Simulation summary

1. LaMnSb2 (P4/nmm): r2SCAN+rVV10 density 6.89 g/cm³, energy above competing phases 16 meV/atom, cohesive energy 4.18 eV/atom, states at Fermi level 0.24 per eV per atom
2. FePt5 (Cmmm): DFT-r2SCAN density 19.16 g/cm³, energy above competing phases -3 meV/atom, cohesive energy 5.73 eV/atom, states at Fermi level 0.71 per eV per atom
3. thortveitite (Sc2Si2O7) (C2/m): DFT-r2SCAN density 3.39 g/cm³, cohesive energy 6.83 eV/atom; vs measured: density = 3.3 g/cm³ (thortveitite)
4. AgTe2Y (Cm): r2SCAN+rVV10 density 6.12 g/cm³, cohesive energy 4.14 eV/atom; vs measured: AgTe2Y (trigonal, CuScS2 type, P3m1): density = 6.6 g/cm³ (X-ray)
5. O3SrZr (Pnma): DFT-r2SCAN density 5.43 g/cm³, energy above competing phases -38 meV/atom, cohesive energy 6.78 eV/atom; vs measured: density = 5.46 g/cm³ (orthorhombic-I perovskite, 298 K, theoretical density)
6. CaSn4Te5 (I4/mmm): r2SCAN+rVV10 density 6.00 g/cm³, energy above competing phases 10 meV/atom, cohesive energy 3.46 eV/atom
7. Ge2Ru2Y (I4/mmm): DFT-r2SCAN density 8.21 g/cm³, energy above competing phases -91 meV/atom, cohesive energy 5.60 eV/atom, states at Fermi level 0.44 per eV per atom
8. GeO56Pt15Sc16 (R-3m): DFT-r2SCAN density 8.03 g/cm³, energy above competing phases 3 meV/atom, cohesive energy 5.74 eV/atom
9. K3Se4Ta (Pnma): r2SCAN+rVV10 density 4.00 g/cm³, energy above competing phases -157 meV/atom, cohesive energy 4.06 eV/atom
10. Ag2ZnSiS4 (I-4): DFT-r2SCAN density 4.37 g/cm³, energy above competing phases -16 meV/atom, cohesive energy 3.58 eV/atom; vs measured: Ag2ZnSiS4 (monoclinic, Pc): density = 4.366 g/cm³ (calculated from X-ray cell)
11. L10 PtZn: r2SCAN+rVV10 density 15.47 g/cm³, energy above competing phases -88 meV/atom, cohesive energy 4.53 eV/atom, states at Fermi level 0.21 per eV per atom
12. FePd8 (I4/mmm): DFT-r2SCAN density 11.38 g/cm³, energy above competing phases -8 meV/atom, cohesive energy 4.26 eV/atom, states at Fermi level 0.76 per eV per atom
13. hexagonal O4PSm: r2SCAN+rVV10 density 4.57 g/cm³, energy above competing phases 56 meV/atom
14. Ba3Ir2O9 (R-3c): DFT-r2SCAN density 7.65 g/cm³, energy above competing phases -27 meV/atom, cohesive energy 5.19 eV/atom
15. CuGaMg2S4 (I-42m): r2SCAN+rVV10 density 3.16 g/cm³, energy above competing phases 53 meV/atom, cohesive energy 4.03 eV/atom
16. Zr5Pb3As (P63/mcm): DFT-r2SCAN density 9.56 g/cm³, energy above competing phases -53 meV/atom, cohesive energy 5.08 eV/atom, states at Fermi level 0.44 per eV per atom